Calculated properties

| formula | space group | case | functional | remark | result |
|---|---|---|---|---|---|
| α-cristobalite SiO2(101) with 4.9 single silanols per nm² | - | band of the antisymmetric C-H stretch of CH3 bonded to C (the higher in wavenumber of 2 such; one mode per cell) at the reacting site after the step O-MoCl4* + BEt3 → O-MoEtCl3* + BEt2Cl (earlier: MoCl5 binds at O-H and loses Cl as HCl), 1.6 nm² cell | rev-vdW-DF2 | such values missed their lab check in r2SCAN+rVV10; the product may have lower forms | harmonic vibrational wavenumber ν̃ 3010 1/cm |
| amorphous indium gallium zinc oxide with an atomic ratio of In:Ga:Zn = 1:4:1 | - | Ga atom (bonded to 4 O; 2.48 Å from the defect) at an O vacancy holding one H (charge +1; as H on metal; the missing O was bonded to 3 Ga; nearest metals Ga at 1.8 Å, Ga at 2.0 Å, Ga at 2.5 Å, Ga at 3.4 Å and In at 3.6 Å) | DFT (r2SCAN) | not checked against measurements; a learned potential made the glass; without the cell's charged background, about 0.2 eV higher per unit of positive charge; with the core hole its sign may differ | initial-state Ga 1s binding energy relative to the average for gallium in the defect-free film 0.17 eV; change in the atom's initial-state Ga 1s binding energy on introducing the defect 0.32 eV |
| diplatinum silicide | I4/mmm | tensile loading in the [001] direction, uniaxial stress state | DFT (r2SCAN) | - | transverse strain along [100] at 1% tensile strain -0.3 %; transverse strain along [100] at 2.5% tensile strain -0.7 %; transverse strain along [100] at 5% tensile strain -1.4 %; transverse strain along [100] at 7.5% tensile strain -2.0 %; transverse strain along [100] at 10% tensile strain -2.6 %; transverse strain along [100] at 12.5% tensile strain -3.1 % |
| amorphous InZnO_x (In/Zn = 1/2) | - | O atom (neighbours Zn at 2.04 Å (which has 4 O), Zn at 2.09 Å (4 O), In at 2.11 Å (5 O), In at 2.15 Å (6 O)), quenched, defect-free, sample ID 3, 1 eV broadening applied, energy calibrant: measured ZnO peak | r2SCAN with a full core hole | not checked against measurements; a learned potential made the glass | O K-edge absorption intensity at the top of peak 1 of 3 (as a cross section) 1.26 Mb; O K-edge absorption cross section at the 2nd of 3 peaks 0.64 Mb; σ_abs at the 3rd of 3 O K-edge peaks 0.46 Mb |
| HfZrO4 | Pc | Al on Zr's site next to a vacancy of O, polar orthorhombic phase, Hf and Zr in alternate (001) planes, charge 0, spin 1/2, on the O site with 2 Hf and 2 Zr at a mean 2.19 Å, about C1 symmetry, nucleus: Al with 6 O at 1.90 to 2.14 Å, part of the defect, 3.8 Å from the atom with the most spin | r2SCAN on HSE06 geometries | the isotropic part lacks core polarization | a_iso(²⁷Al) 0.74 MHz; axial part b of the aluminum-27 hyperfine interaction (A∥ = A_iso + 2b) 0.35 MHz |
| AlSb | F-43m | Ir on Al's site | r2SCAN+rVV10 with HSE06 band edges | - | lower limit of the stable charge states -2 e |
| intermediate of the gas-phase ligand exchange Mo(N(CH3)2)4 + SiH2I2 → Mo(N(CH3)2)3I + SiH2IN(CH3)2 | - | total spin 0, having both the existing and the new bonds | PW6B95-D3(BJ)//ωB97X-D3(BJ) (ωB97X-V for some structures) | not checked against measurements | H − H(separated reactants) at 298 K -18.3 kJ/mol |
| substrate-free ZrO2 film 6 cation layers thick, cut parallel to the (101) plane of the tetragonal P42/nmc crystal | - | indexed with a = 3.6 Å, b = 3.6 Å, c = 5.2 Å, no adsorbates, Sm-doped in the first cation layer, 2 Sm on Zr sites and 1 O vacancy per 45 Å² cell | r2SCAN+rVV10 | this method missed its lab check; the doped film is only metastable with the dopants in the middle | segregation energy from the film center, negative if favorable -0.650 eV per Sm |
| cubic Y2O3 | Ia-3 | In migration by the interstitial mechanism, path: the lowest for long-range travel, charge +1 | hybrid DFT (HSE06) | not checked against measurements | lowest principal value of the migration dipole tensor, P_saddle − ⟨P_ground⟩ with the ground state averaged over its orientations (positive when it dilates the lattice) 0.2 eV; intermediate principal component of the activation elastic dipole, saddle point minus orientation-averaged ground state (positive if it expands the crystal) 4.9 eV; largest principal value of the saddle-point elastic dipole tensor relative to the orientationally averaged ground-state dipole tensor (positive for lattice expansion) 8.0 eV |
| bare, unpassivated (110) InP | - | surface In atom (bonded to 3 P, and to O of the adsorbate; 0.4 Å below the adsorbate-free surface's top heavy atom) beside reacted H2O2 (split into O (on P) and H2O (on In)), areal coverage of 0.68 per square nanometer | PBEsol ΔSCF on r2SCAN+rVV10 geometries | its lab check passed, but had no case like this; its calibration, in a metal, may not carry over; other products may be lower | In 3d5/2 binding energy (referenced to the vacuum level of the adsorbate-free surface, calibrated to one measured line) 449.11 eV |
| 4H-SiC (P63mc) at a substitutional Mg doping level of 7.6×10²⁰/cm³ (1.56% of C lattice sites) | - | q = 0 dopants repeated periodically, hexagonal site bonded to 4 Si, r2SCAN lattice constants of the undoped host, Cₛ site symmetry, spin-orbit omitted | DFT (r2SCAN) | not checked against measurements; another form is close in energy, and other methods may prefer it | calculated E − E_VBM of the second-lowest minority-spin impurity band in the gap, band average 2.28 eV; calculated minimum of the second-lowest minority-spin dopant-induced band in the gap relative to the valence band maximum 2.20 eV; calculated top of the second-lowest minority-spin impurity band in the gap above the valence band edge 2.33 eV; filling fraction of the second-lowest in-gap impurity band in the minority-spin channel 0.0 %; share of the second-lowest minority-spin impurity band in the gap residing on Mg 7 %; projected weight on the magnesium dopant's neighbours of the second-lowest minority-spin impurity band in the band gap 40 % |
| attack by H2F3⁻(aq) on the SiON model cluster Si(OSiH3)(NH2)2-NHSiH3 with rupture of the Si–N bond | - | microsolvated by 3 extra waters, 1 mol/L etchant, associative route | ωB97M-V/C-PCM//B3LYP-D4 | this method missed its lab check | Gibbs free energy change for forming the third intermediate (adduct) from the isolated reactants at 25 °C -65.2 kJ/mol; Gibbs free energy of the fourth intermediate (adduct) relative to the separated reactants at 25 °C -22.6 kJ/mol; Gibbs energy change from the isolated reactants to the fifth transition state (H transfer) at 25 °C -16.4 kJ/mol; Gibbs energy change from the separated reactants to the fifth intermediate (adduct) at 25 °C -18.2 kJ/mol; relative free energy of TS6 (Si-N scission, 25 °C, isolated reactants = 0) -10.9 kJ/mol; Gibbs free energy of the product complex relative to the separated reactants at 25 °C -89.7 kJ/mol |
| gaseous Si(iPr)Cl2 | - | name: dichloro(isopropyl)silicon | G0W0@ωB97X-D3(BJ)//ωB97X-D3(BJ) | not checked against measurements | binding energy of occupied level 1, counted from the highest, with levels of like energy grouped 8.5 eV; binding energy of occupied level 2, counted from the highest, with levels of like energy grouped 11.0 eV; binding energy of occupied level 3, counted from the highest, with levels of like energy grouped 11.4 eV; binding energy of occupied level 4, counted from the highest, with levels of like energy grouped 11.8 eV; binding energy of occupied level 5, counted from the highest, with levels of like energy grouped 12.2 eV; binding energy of occupied level 6, counted from the highest, with levels of like energy grouped 12.5 eV |
| hafnon (hafnium silicate) | - | titanium–vacancy complex (Ti_Hf–V_O), charge -1, spin 1/2, about Cs symmetry, nucleus: Si with 3 O at 1.68 to 1.69 Å, 3.37 Å from the atom with the most spin | hybrid DFT (HSE06) | the isotropic part lacks core polarization | ²⁹Si principal hyperfine coupling constant (smallest in magnitude) 35.9 MHz; middle principal silicon-29 HFC value by magnitude 35.9 MHz; silicon-29 hyperfine interaction along the principal axis of strongest coupling 39.3 MHz |
| gaseous NbCl4(NHtBu) | - | name: (tert-butylamido)tetrachloroniobium | B2GP-PLYP-D3(BJ)//ωB97X-D3(BJ) | not checked against measurements; the ion is at best metastable | adiabatic ionisation potential (AIP) 8.61 eV |
| amorphous indium gallium zinc oxide with an atomic ratio of In:Ga:Zn = 1:2:1 | - | O atom (neighbours Ga at 1.84 Å (which has 5 O), Ga at 1.87 Å (4 O), Zn at 2.33 Å (6 O)), quenched, defect-free, sample ID 7, 1 eV broadening applied, energy calibrant: measured ZnO peak | r2SCAN with a full core hole | such values missed their lab check; a learned potential made the glass | rising-edge energy at 0.25 Mb in the O K-edge absorption spectrum 531.87 eV; centre of gravity of the oxygen K-edge X-ray absorption spectrum over 528–548 eV 538.36 eV; O K-edge XAS peak position (1st of 3 peaks) 534.1 eV; O K-edge XAS peak position (peak 2 of 3) 536.9 eV; energy position of peak 3 of 3 in the O K-edge absorption spectrum 544.3 eV |